First-principles data

apatite-type Pb₅(AsO₄)₃Cl by r²SCAN shifted to the HSE06 gap → real part of the refractive index at 589 nm with the electric field perpendicular to c 2.12, index of refraction for c-polarized light (589 nm) 2.13; vs experiment: refractive index 2.147 (apatite, at 589 nm, in the basal plane), refractive index 2.13 (mimetite, at 589 nm, along c)